compound, space group, system, theory, remark, result
Zr2Pt3, "Immm, no. 71", in the Nb2Pt3 lattice, LDA, -, density of states N(E) averaged over approximately EF ± 0.2 eV 0.738 states/eV per atom
Cd3SiO, Imma, on the lattice of Ca3SiO, N12, -, density of states N(E) averaged over approximately EF ± 0.2 eV 0.205 states/eV per atom
HoSH, "P-6m2, no. 187", -, BEEF-vdW, -, density of states N(E) averaged over approximately EF ± 0.2 eV 1.848 states/eV per atom; average electron speed at the Fermi level 0.485 10⁵ m/s; spin polarization around the Fermi energy -92.47 %; maximum spin magnetic moment on a single atom 3.727 μB
AlB2-type tantalum diboride, -, [0001]–[11-20] shear strain: +3.6%, PBEsol, -, density of states N(E) averaged over approximately EF ± 0.2 eV 0.323 states/eV per atom; average electron speed at the Fermi level 8.804 10⁵ m/s; energy relative to the unstrained structure 8.565 meV per atom; shearing stress (τ) 8.342 GPa
VCr2MgB4, "Pmmm, no. 47", -, LDA, -, density of states N(E) averaged over approximately EF ± 0.2 eV 0.436 states/eV per atom
Mg4GaPb5, "P4/mmm, no. 123", -, mBEEF, -, density of states N(E) averaged over approximately EF ± 0.2 eV 0.412 states/eV per atom
PdNiSn, P4/nmm, -, r2SCAN+rVV10, -, density of states N(E) averaged over approximately EF ± 0.2 eV 0.243 states/eV per atom
Ti5C2N3, "Immm, no. 71", (001) plane strained biaxially by -1.5%, PBEsol, -, density of states N(E) averaged over approximately EF ± 0.2 eV 0.344 states/eV per atom; energy relative to the unstrained structure 8.696 meV per atom; average in-plane stress (tensile positive) -9.908 GPa
D03 Ni3Sn, -, at p = 8 GPa, PBEsol, -, density of states N(E) averaged over approximately EF ± 0.2 eV 0.652 states/eV per atom; average electron speed at the Fermi level 4.933 10⁵ m/s
WReS4, "P-6m2, no. 187", -, LDA, -, density of states N(E) averaged over approximately EF ± 0.2 eV 0.599 states/eV per atom
Ir4AgCu, "Amm2, no. 38", -, SOGGA, -, density of states N(E) averaged over approximately EF ± 0.2 eV 1.248 states/eV per atom
Zr5Fe, "C2/m, no. 12", -, r2SCAN, -, density of states N(E) averaged over approximately EF ± 0.2 eV 1.062 states/eV per atom
GaAg3, "P63/mmc, no. 194", -, vdW-DF2, -, density of states N(E) averaged over approximately EF ± 0.2 eV 0.375 states/eV per atom
Ir2Co7Ni, P3m1, -, r2SCAN-L, -, density of states N(E) averaged over approximately EF ± 0.2 eV 0.931 states/eV per atom; spin polarization around the Fermi energy -34.10 %; maximum spin magnetic moment on a single atom 1.775 μB
ScCuGa2, Cmcm, -, HSE12, -, density of states N(E) averaged over approximately EF ± 0.2 eV 0.292 states/eV per atom
Y3TiN, "Pm-3m, no. 221", -, PBEsol+SOC, "doubtful: the run may have ended in a false, metastable or unconverged electronic or spin state", density of states N(E) averaged over approximately EF ± 0.2 eV 1.634 states/eV per atom; maximum spin magnetic moment on a single atom 0.002 μB
Y3FeAl5, "P-62m, no. 189", -, PBEsol+SOC, not the ground state, density of states N(E) averaged over approximately EF ± 0.2 eV 0.834 states/eV per atom; maximum spin magnetic moment on a single atom 1.247 μB; maximum on-site orbital magnetic moment (absolute value) 0.133 μB
Au3Cu, Pm-3m, +2% biaxial strain in the (111) plane, r2SCAN+D3(BJ), doubtful, density of states N(E) averaged over approximately EF ± 0.2 eV 0.293 states/eV per atom; average electron speed at the Fermi level 9.480 10⁵ m/s
Ti2Fe3Al, "P4/mmm, no. 123", uniaxially strained by +3% along [001], r2SCAN, -, density of states N(E) averaged over approximately EF ± 0.2 eV 0.838 states/eV per atom; energy relative to the unstrained structure 10.13 meV per atom; axial stress under uniaxial loading (tensile positive) 9.114 GPa
Ga4N3P, R3m, -, r2SCAN+rVV10, -, density of states N(E) averaged over approximately EF ± 0.2 eV 0.050 states/eV per atom
CrTe2, Pnnm, +0.5% biaxial strain in the (001) plane, PBEsol, not the ground state, density of states N(E) averaged over approximately EF ± 0.2 eV 0.545 states/eV per atom; maximum spin magnetic moment on a single atom 2.327 μB; energy relative to the unstrained structure 0.530 meV per atom; average in-plane stress (tensile positive) 0.762 GPa
SnIn2GeP4, "Fmm2, no. 42", "(001) plane strained biaxially by +3%, remaining dimensions unchanged", PBEsol, -, density of states N(E) averaged over approximately EF ± 0.2 eV 0.131 states/eV per atom; energy relative to the unstrained structure 19.97 meV per atom; average in-plane stress (tensile positive) 4.304 GPa
SrPdCuZn, "R3m, no. 160", -, optB88-vdW, -, density of states N(E) averaged over approximately EF ± 0.2 eV 0.400 states/eV per atom; average electron speed at the Fermi level 6.599 10⁵ m/s
Pb2HgSnS4, Pmm2, -, PBEsol, -, density of states N(E) averaged over approximately EF ± 0.2 eV 0.139 states/eV per atom